First-principles data

Fe2P2O7 (C2/m, No. 12) by r²SCAN+U -> convex hull distance ΔE_hull 84 meV per atom, calculated density 2.39 g/cm3
Fr2AmF8 (I4/mmm, No. 139) by r2SCAN -> convex hull distance ΔE_hull 28 meV per atom, calculated density 4.80 g/cm3, energy of formation including the spin-orbit interaction -2.875 eV/atom
Sn4PoSe3 (Pm, No. 6) by r²SCAN+rVV10 -> convex hull distance ΔE_hull 27 meV per atom, cohesive energy (E_coh) 3.42 eV/atom, calculated density 6.53 g/cm3, energy of formation including the spin-orbit interaction -0.342 eV/atom
TlBi2Br7 (P-1, No. 2) by r²SCAN+rVV10 -> convex hull distance ΔE_hull 16 meV per atom, cohesive energy (E_coh) 2.62 eV/atom, calculated density 5.86 g/cm3, energy of formation including the spin-orbit interaction -0.751 eV/atom